Calculated properties

With HSE06, we obtain for C_Si associated with H near the interface of SiO2 on 4H-SiC(11-20) (d = 2.3 Å into 4H-SiC from interface 1) (remark: one site in one model; not checked against measurements) an energy gain on capture of a free H atom (positive if bound) without change of the charge state 0 of 1.89 eV, a H removal energy referenced to the free atom at EF = (Ec + Ev)/2 of 4H-SiC (positive if bound) of 1.89 eV and an E_bind(H) (isolated-atom reference, exothermic positive, EF = E_CBM of 4H-SiC) of 2.32 eV.
With HSE06, we obtain for Mg on Ga's site with added H near the interface of Al2O3 on GaN(0001) (0.6 Å inside GaN from interface 1, Al2O3/GaN on the (0001) Ga face) (remark: one site in one model; not checked against measurements) an energy gain on capture of a free H atom (positive if bound) without change of the charge state 0 of 4.38 eV, an energy released on binding a free H atom when EF lies at the top of the GaN valence band of 4.21 eV, an E_bind(H) (isolated-atom reference, exothermic positive, EF at midgap of GaN) of 2.97 eV and an energy gain on capture of a neutral H atom from vacuum (Fermi level at the GaN conduction-band minimum, positive if exothermic) of 1.36 eV.